First-principles data

Task: estimate the DFT-r2SCAN result for a nanosheet of Sn2GeTe2Se4.
Answer: WF 5.4 eV

In experiments on the (110) surface of Ni (Fm-3m), the work function is 5.04 eV (fcc, single crystal, (110) face, photoemission).
Task: estimate the DFT-PBE result for a (110)-oriented surface of Ni (7.3-Å-thick slab).
Answer: WF 4.5 eV